DFT results

| Crystal | System | Method | Remark | Minimum Ir-Ir bond length between adsorbate and surface [Å] | Closest C(ads)–Ir(surf) contact [Å] | Closest O(ads)–Ir(surf) contact [Å] | Maximum C–C bond distance in the adsorbate [Å] | Maximum C-O bond length within the adsorbate [Å] | Ir-O bond length of the adsorbed species [Å] |
|---|---|---|---|---|---|---|---|---|---|
| Ir(acac)(CO)2 adsorbed on Ir(211) precovered with 7.7 NH per nm² | 1.82 nm² cell, acac: acetylacetonate | rev-vdW-DF2 | it may split as it lands | 2.64 | 2.00 | 2.11 | 1.51 | 1.35 | 2.19 |